| Crystal | Space group | Case | Method | Mean distance from Al to 3 O neighbours (for the defect's Al) [Å] |
|---|---|---|---|---|
| alpha-quartz silicon(IV) oxide | - | Al_Si–S_O, q = 0, point group C1 | HSE06 at r²SCAN's lattice | 1.700 |
| indium gallium zinc oxide | P2/m, no. 10 | Al_Ga–V_Zn, row-type Ga/Zn arrangement, net charge: -2, defect symmetry: C1 | RPBE at r²SCAN's lattice | 1.808 |